Compound	Space group	Method	Remark	Largest site-resolved magnetic moment [μB]	Spontaneous magnetization [T]	Absolute value of the spin polarization at E_F [%]	Lowest energy among non-FM spin configurations, referenced to FM [meV per magnetic atom]
Ni3Sr	R-3m	r²SCAN	the magnetic order is undecided	0.55	0.20	58	1